Simulation summary

Q: What does MACE-MPA-0 (machine-learned potential) give for the (101) Rb2VF2Br4 surface (I4/mmm) (11.6 Å thick)?
A: The specific surface energy is 0.00 J/m^2.

Task: estimate the DFT-PBEsol result for the (100) Ti3MoC4 surface (I4/mmm) (6.4 Å thick).
Answer: specific surface energy 1.68 J/m^2

Task: estimate the MACE-MPA-0 (machine-learned potential) result for the (100) Mg5Sc3 surface (I4/mmm) (12.6 Å thick).
Answer: specific surface energy 0.92 J/m^2

Task: estimate the DFT-PBEsol result for the (100) TaMo surface (C2/m) (11.9 Å thick).
Answer: specific surface energy 3.22 J/m^2

Task: estimate the DFT-PBEsol result for the (111) Mg2RuH6 surface (Fm-3m) (3.8 Å thick).
Answer: specific surface energy 0.52 J/m^2

Q: What does HSE03 give for the (11-20) surface of Ti2PtAgAl2 (P-6m2) (8.8 Å film) (remark: doubtful: it includes the strain energy of another functional's geometry)?
A: The specific surface energy is 1.73 J/m^2.

Q: What does HISS give for the (001) surface of Mn6Co5Ni (Immm) (12.0 Å film) (remark: doubtful: it includes the strain energy of another functional's geometry)?
A: The specific surface energy is 0.84 J/m^2.

Task: estimate the r2SCAN+D4 result for the (11-20) MgHg2ZnTe4 surface (R3m) (11.3 Å thick) (remark: doubtful: it includes the strain energy of another functional's geometry).
Answer: specific surface energy 0.30 J/m^2

Task: estimate the HISS result for the (010) surface of CdGa4Bi4S (R3m) (6.6 Å film) (remark: doubtful: it includes the strain energy of another functional's geometry).
Answer: specific surface energy 0.40 J/m^2

Task: estimate the DFT-PBEsol result for the (100) surface of SnHgS2 (P-1) (7.5 Å film).
Answer: specific surface energy 0.26 J/m^2

Task: estimate the WC result for the (001) Pt4Cu5 surface (I4/mmm) (7.6 Å thick) (remark: doubtful: it includes the strain energy of another functional's geometry).
Answer: specific surface energy 2.33 J/m^2

Q: What does WC give for the (110) KTlSe3 surface (Cmc21) (18.0 Å thick) (remark: doubtful: it includes the strain energy of another functional's geometry)?
A: The specific surface energy is 0.25 J/m^2.

Q: What does r2SCAN+SOC give for the (100) Gd2CuO4 surface (I4/mmm) (3.9 Å thick) (remark: doubtful: it includes the strain energy of another functional's geometry)?
A: The specific surface energy is 1.23 J/m^2.

Q: What does MS1 give for the (101) PtAl4Ge surface (P4/mmm) (13.8 Å thick) (remark: doubtful: it includes the strain energy of another functional's geometry)?
A: The specific surface energy is 0.96 J/m^2.

Task: estimate the DFT-PBEsol result for the (110) MgScZrIr surface (F-43m) (18.8 Å thick) (remark: doubtful: the cells may differ in a second way, such as a distortion that only some of them made, so their differences needn't come from the stated change).
Answer: specific surface energy 1.01 J/m^2

Q: What does MACE-MPA-0 (machine-learned potential) give for the (11-20) LiCeCu2P2 surface (P-3m1) (5.9 Å thick)?
A: The specific surface energy is 1.09 J/m^2.

Q: What does AM05 give for the (10-10) delafossite AgAlO2 surface (R-3m) (4.2 Å thick) (remark: doubtful: it includes the strain energy of another functional's geometry)?
A: The specific surface energy is 2.40 J/m^2.

Task: estimate the WC result for the (100) Ca2Pd2Cu surface (Immm) (8.5 Å thick) (remark: doubtful: it includes the strain energy of another functional's geometry).
Answer: specific surface energy 1.08 J/m^2

Task: estimate the rev-vdW-DF2 result for the (110) MgAg2Cu surface (Fm-3m) (8.9 Å thick) (remark: doubtful: it includes the strain energy of another functional's geometry).
Answer: specific surface energy 1.09 J/m^2

Q: What does HSE03 give for the (110) In3Te surface (P4/mmm) (13.9 Å thick) (remark: doubtful: it includes the strain energy of another functional's geometry)?
A: The specific surface energy is 0.27 J/m^2.

Q: What does r2SCAN+rVV10+SOC give for the (100) TaZn8 surface (I4/mmm) (8.2 Å thick) (remark: doubtful: it includes the strain energy of another functional's geometry)?
A: The specific surface energy is 1.22 J/m^2.

Q: What does DFT-PBEsol give for the (11-20) surface of RuNiCu2 (R3m) (7.7 Å film)?
A: The specific surface energy is 2.42 J/m^2.

Task: estimate the DFT-PBEsol result for the (10-10) surface of YRhIn (P-62m) (19.2 Å film).
Answer: specific surface energy 1.39 J/m^2

Q: What does PBEsol+D3 give for the (11-20) Cd5SSe3Te surface (R3m) (8.6 Å thick) (remark: doubtful: it includes the strain energy of another functional's geometry)?
A: The specific surface energy is 0.49 J/m^2.